Crystal & System & Functional & Remark & Adsorption energy before reaction (negative if bound) [eV] & Reaction energy (from the separated reactants to the separated products) [eV] & Reaction energy (from the separated reactants to the adsorbed products, before desorption) [eV] & Desorption energy of the gaseous product [eV] \\
\hline
alpha-cristobalite SiO$_2$ (101) surface, single silanol coverage 4.9 /nm² & reaction O-H* + InMe3 → O-InMe2* + CH4 (first ligand exchange), periodic surface cell, 1.63 nm² & HSE06-D3(BJ)//r2SCAN+rVV10 & not checked against measurements & -0.90 & -1.81 & -1.98 & 0.17 \\
(2×1)-reconstructed Si(100) surface with each dimer atom capped by a single Cl & etch step (*Si)2(*SiCl)Si• + CH2F2(g) → (*Si)2(*SiCl)SiF + CH2F(g) (the dangling bond taking F from CH2F2), supercell cross-section 1.18 nm² & r2SCAN+rVV10 & not checked against measurements & -0.21 & -0.61 & -0.75 & 0.14 \\